{"formula": "a-InGaZnO₄ at a low density of 5.24 g/cm³", "case": "Ga atom (bonded to 4 O; 3.40 Å from the defect) at an O vacancy holding one H (charge -1; as H on metal; the missing O was bonded to 1 In, 1 Ga and 1 Zn; nearest metals Ga at 1.7 Å, Zn at 1.9 Å, Zn at 2.9 Å, In at 3.2 Å and In at 3.6 Å)", "xc": "r2SCAN meta-GGA", "remark": "not checked against measurements; a learned potential made the glass; it may ionize in a larger cell; metals trap two of the electrons, and in HSE06 such forms are almost never as stable as charge +1; without the cell's charged background, about 0.2 eV higher per unit of positive charge; with the core hole its sign may differ", "ΔE_B(Ga 1s, initial state) with respect to the pristine-film Ga average [eV]": 0.08, "Ga 1s binding energy shift without final-state effects, relative to the same atom in the absence of the defect [eV]": -0.04}
{"formula": "methylated amorphous SiO₂ with 2.8 × 10¹⁴ Si-CH₃/cm² and 1.4 × 10¹⁴ OH/cm² (SiOCH model)", "case": "reaction [C4H12NSi]* + RuCpEt(CO)2 → [C4H12NSi]Ru(C5H5)Et(CO)* + CO (RuCpEt(CO)2 = dicarbonyl(cyclopentadienyl)(ethyl)ruthenium) at a full inhibitor layer of bis(dimethylamino)dimethylsilane (bound by SiMe2(NMe2)2 + H* → SiC4H12N* + C2H7N; 0.7 per nm²), 1.45 nm² supercell, gas pressure 10 Pa", "xc": "transition-state theory on ωB97M-V//r²SCAN+rVV10", "remark": "not checked against measurements; from a constrained structure, not a true saddle; one patch of a glass that a learned potential made; the slab may have a lower form; with estimated vibrations", "log10 of the rate constant from the adsorbed state in s⁻¹ at 250 °C": -10.6}
{"formula": "amorphous 1:3:2 indium-gallium-zinc oxide", "case": "mean spectrum of 8 random O atoms, non-defective cell, melt-quench realization 4, spectrum broadened by 1 eV, photon energies calibrated using the experimental ZnO peak", "xc": "r²SCAN with half a core hole", "remark": "such values missed their lab check; a learned potential made the glass", "oxygen K-edge XAS onset (0.25 Mb cross-section threshold) [eV]": 532.51, "normalized first moment of the O K-edge XAS spectrum over 528–548 eV [eV]": 539.15, "E_peak of the O K-edge absorption (single peak) [eV]": 538.1}
{"formula": "copper (Cu)", "sg": "Fm3̄m", "case": "Cu-site V impurity at the 60° dislocation (b = 1/2⟨110⟩), dislocation with b = 1/2⟨110⟩ lying along ⟨110⟩ in the (111) slip plane, defect–image distance 7.6 Å along the line", "xc": "r²SCAN on PBEsol geometries", "remark": "this method missed its lab check", "binding energy to the dislocation (positive = attractive) [eV]": 0.17}
{"formula": "α-alumina", "case": "substitutional osmium on the aluminum site, net spin moment: 2 μB for charge +1, 1 μB for charge 0", "xc": "r2SCAN meta-GGA", "remark": "this method missed its lab check", "charge-state transition level (+/0) referenced to the VBM [eV]": 2.85, "charge-state transition level (+/0) under the CBM [eV]": 4.30}
{"formula": "bixbyite In2O3", "sg": "Ia-3", "case": "S on O's site, charge +2, atom: S with 1 O at 1.68 Å and 3 In at 2.37 to 2.63 Å, part of the defect", "xc": "HSE06 ΔSCF on r²SCAN geometries", "remark": "such values missed their lab check, which had only other elements", "S 2p core-level shift with respect to S_O in the 0 charge state [eV]": 3.02}
{"formula": "RuCl adsorbed on the Ru (0001) facet", "xc": "r²SCAN+rVV10//rev-vdW-DF2", "remark": "the same calculation in rev-vdW-DF2 missed its lab check", "formation energy relative to Ru(s), HCl(g) and H₂(g) [eV]": -0.38}
{"formula": "thermally driven Rh ALD on the (111) face of rhodium with Rh[MeC(NMe)2](CO)₂, O₂ and CH₃OH dosed in that order", "case": "doses: 10 Pa for 2 s then 100 Pa for 10 s then 100 Pa for 10 s, with 5 s purges, Me-amd: N,N'-dimethylacetamidinate", "xc": "a mean-field microkinetic model on RPBE//rev-vdW-DF2 (worse than guessing on published processes)", "remark": "this model missed its lab check; the model has no sink for the precursor's carbon, so any that stays limits growth; self-limited growth, with solid C favoured; growth that counts as self-limited may still rise with the dose", "net Rh growth per cycle at 200 °C [atoms/nm²]": 23}
{"formula": "hydroxylated m-ZrO₂(1̄11) with 4.5 bridging OH/nm²", "case": "reaction OH* + BuPO3H2 → O2P(OH)Bu* + H2O (BuPO3H2 = butylphosphonic acid), 1.33 nm² supercell", "xc": "r²SCAN+rVV10", "remark": "not checked against measurements", "ΔE_r for forming the adsorbed products from the non-interacting reactants [eV]": -2.92, "overall reaction energy, separated reactants to separated products [eV]": -1.51, "energy of desorption of the volatile product [eV]": 1.40}
{"formula": "Mo", "sg": "Im-3m", "case": "Ti migration by the vacancy mechanism, path: the lowest for long-range travel, on Mo's site, paired with a vacancy of Mo", "xc": "DFT (PBEsol)", "remark": "a rival form or path lies close; this method missed its lab check", "E_m(ΔV/V_0 = -1.5%, hydrostatic strain) [eV]": 1.389, "E_m(ΔV/V_0 = +1.5%, hydrostatic strain) [eV]": 1.373, "E_m at -2% biaxial (110) in-plane strain, most favourable orientation [eV]": 1.278, "E_m at +2% biaxial (110) in-plane strain, most favourable orientation [eV]": 1.257, "lowest migration barrier over all orientations with uniaxial stress along [100] giving -1% strain [eV]": 1.373, "lowest migration barrier over all orientations with uniaxial stress along [100] giving +1% strain [eV]": 1.370}
{"formula": "Si(001)-(2×1)-H surface with the in-plane lattice strained −1.5% from its unstrained value", "case": "reaction SiH4(g) + H* → SiH3* + H2(g) (exchange with a surface group; the molecule's Si atom gives one of its own H atoms to the leaving group, and takes the surface's) at a surface Si atom, 2.29 nm² surface cell", "xc": "rev-vdW-DF2//r²SCAN+rVV10", "remark": "not checked against measurements", "activation energy with respect to the adsorbed reactant [eV]": 2.28, "apparent activation energy (TS relative to the separated reactants) [eV]": 2.10, "E_b,rev referenced to the adsorbed products [eV]": 2.34, "energetic span of the reaction path, desorption included (largest rise from any state to a later one) [eV]": 2.28}
{"formula": "reaction MoO2Br2* + Si* → MoO2Br* + SiBr* on Si-terminated hexagonal MoSi2(10-11)", "xc": "rev-vdW-DF2", "Mo-Br bond length in the transition state (breaking bond) [angstrom]": 2.79, "bromine-silicon distance in the activated complex (bond being formed) [angstrom]": 2.59, "absolute value of the transition-state imaginary frequency, frozen slab [cm^-1]": 24, "Q_ads^TS (Bader, net) [e]": -1.98, "ZPE correction to the forward barrier [eV]": -0.01}
{"formula": "elementary step (CH₃)₃CNH₂* + * → (CH₃)₃CNH* + H* on W(110)", "xc": "non-spin-polarized r²SCAN+rVV10//rev-vdW-DF2 in VASP", "remark": "the same calculation in rev-vdW-DF2 missed its lab check; these minima needn't be the lowest", "forward reaction barrier relative to the local minimum directly before the TS [eV]": 0.738, "activation energy for the back reaction from the local minimum just after the saddle point [eV]": 1.755}
{"formula": "amorphous 2:1:1 indium-gallium-zinc oxide", "case": "O atom (bonded to 3 In; to 4 In without the defect; 2.91 Å from the defect) at an O vacancy (charge +2; the missing O was bonded to 2 In and 1 Ga; nearest metals In at 2.3 Å, Ga at 2.4 Å, In at 2.4 Å, In at 2.7 Å and Ga at 3.5 Å)", "xc": "HSE06 on r²SCAN geometries", "remark": "such values missed their lab check; a learned potential made the glass; includes a lasting rearrangement of the glass", "NQCC C_Q for ¹⁷O [MHz]": 4.25}
{"formula": "a free-standing (011) film of 8 cation layers cut from polar orthorhombic (Pca21) HfO2", "case": "polar axis c, with 1 NH3 taken up on each face per 37 Å² cell", "xc": "LDA on r²SCAN+rVV10 geometries", "remark": "not checked against measurements; it may have no barrier to the lower form; sensitive to the arrangement of H; only metastable", "vacuum level of the positively polarized surface relative to the negatively polarized surface [eV]": -2.20}
{"formula": "the reaction Ta(NH)F3* → TaF3* + NH* on N-terminated ε-TaN(10-11)", "xc": "r²SCAN+rVV10//rev-vdW-DF2", "remark": "the same calculation in rev-vdW-DF2 missed its lab check; the saddle has no imaginary mode on a rigid slab", "forward activation barrier from the adsorbed reactant [eV]": 0.68}
{"formula": "gas-phase dissociation In(CH2Ph)Cl2 → InCl2 + CH2Ph", "xc": "B2GP-PLYP-D3(BJ)//ωB97X-D3(BJ)", "remark": "not checked against measurements; spin-contaminated", "energy required to break the bond at T = 0 K [eV]": 2.32}
{"formula": "gas-phase negative ion formation via e⁻ + MoO₂ClBr → MoOClBr + O⁻", "xc": "B2GP-PLYP-D3(BJ)//ωB97X-D3(BJ)", "remark": "not checked against measurements", "0 K thermochemical limit for the reaction [eV]": 5.03}
{"formula": "C14 ScOs₂", "case": "geometry optimized at the r²SCAN level", "xc": "DFT (PBEsol)", "average Fermi velocity [×10⁵ m/s]": 3.51}